Simulation summary

Q: What does DFT (r2SCAN) give for In on the Si site (site 2 of 5) in Ge6Si5C [Pmm2, No. 25] (on 1 of 20 sublattice sites)?
A: The substitution energy is -0.05 eV.

Task: estimate the SCAN+rVV10 result for MnY2MgB [P4/mmm, No. 123].
Answer: spin polarisation near the Fermi level -16.88 % and largest spin moment on one atom 3.528 μB

Q: What does optB88-vdW give for Bi on the Zr site (site 2 of 2) in GaZr4N2S [P-6m2, No. 187] (on 1 of 16 sublattice sites)?
A: The density of states within about 0.4 eV of the Fermi level is 0.393 states/eV per atom.

Q: What does r2SCAN+rVV10 give for Bi on the Ge site (site 2 of 3) in Ge3Sb2SeTe5 [P1, No. 1] (on 1 of 9 sublattice sites)?
A: The density of states within about 0.4 eV of the Fermi level is 0.341 states/eV per atom.